DFT results

We ran r2SCAN on the recoil ejection of HfBr from the surface of hydroxylated monoclinic HfO2(001), with 7.6 bridging OH per nm², then modified (OH replaced by Br: 3.8 per nm²) (whole-group outward normal kick of HfBr (shared ligands counted), surface bonds 5 Hf-O + 1 Br-Hf, Hf depth 2.60 Å below the highest atom, 1.06 nm² cell at 0 K) (remark: not checked against measurements) and found that its ΔE for removal of neutral HfBr to infinity (all atoms frozen) is 21.16 eV.